Task: estimate the DFT-LDA result for Sc-doped monoclinic Hf0.5Zr0.5O2 (P21/c) with Sc on 18.8% of cation sites and charge-compensating vacancies on 4.69% of O sites (0 GPa, Hf13Zr13Sc6O61 quasirandom supercell, single configuration).
Answer: orientationally averaged static dielectric constant, clamped cell 17.6, smallest principal value of εr^S (static) 15.6, intermediate principal component of the static permittivity tensor (clamped) 18.0 and largest eigenvalue of the static dielectric tensor at fixed strain 19.1

Q: What does GGA-PBEsol give for rutile TiO2 ((101) film strained 25% of the way to the lattice of WO2, space group P1, the ideal rutile cell's axes, single domain at 0 K and fixed strain) (remark: the same calculation in r2SCAN+rVV10 missed its lab check; its symmetry isn't settled; undoped rutile TiO2 comes out much too soft)?
A: The mean static dielectric constant ε0 is 331, the static relative permittivity along the film normal is 407, the static k-value in the a direction is 185, the zero-frequency dielectric constant for E ∥ b is 204 and the static permittivity εc is 600.

Q: What does GGA-PBEsol give for polar orthorhombic (Pca2_1) ZrO2, La on 6.25% of cation sites, Y on 6.25% of cation sites, compensating O vacancies on 3.12% of O sites (0 GPa, Zr28La2Y2O62 quasirandom supercell, single configuration) (remark: the polar phase is strongly distorted; linear only in small fields)?
A: The orientationally averaged static dielectric constant, clamped cell is 33.0, the static dielectric constant for E ∥ a (long axis), clamped cell is 23.9, the ε22^S (static) is 29.9 and the static dielectric constant along the polar c axis at fixed strain is 45.2.

Q: What does DFT-LDA give for tetragonal (P42/nmc) HfO2 with Ce on 18.8% of the cation sites (stress-free, one quasi-random Hf26Ce6O64 cell) (remark: the same calculation in r2SCAN+rVV10 missed its lab check; the tetragonal cell is distorted, and is tetragonal only on average)?
A: The orientationally averaged static dielectric constant, clamped cell is 29.3, the smallest principal value of εr^S (static) is 25.9, the intermediate principal component of the static permittivity tensor (clamped) is 29.9 and the largest eigenvalue of the static dielectric tensor at fixed strain is 32.2.